{"compound": "Ir(111) with a quarter monolayer of O adsorbed at fcc hollows in a (2×2) pattern", "system": "surface Ir atom (bonded to H and 9 Ir; 1.2 Å below the adsorbate-free surface's top heavy atom; one of 3 alike) beside intact adsorbed AlEt3, adsorption density 0.98 nm⁻²", "method": "PBEsol ΔSCF on r2SCAN+rVV10 geometries", "remark": "its lab check passed, but had no case like this; at best metastable, as a reacted form is lower", "Ir 4f7/2 core-electron binding energy (CEBE) from EF on a scale anchored to one measured line [eV]": 60.28, "Ir 4f7/2 chemical shift referenced to the substrate's own Ir 4f7/2 line [eV]": -0.53}